DFT results

compound	space group	case	theory	calculated energy gap [eV]	experiment
LaCuO2	P63/mmc	-	DD-RSH-CAM	4.80	-
Sr3Al2O6	I4/mmm	-1.2% biaxial strain in the (100) plane	r2SCAN meta-GGA	2.70	unstrained Sr3Al2O6 (Pa-3): band gap 6.3 eV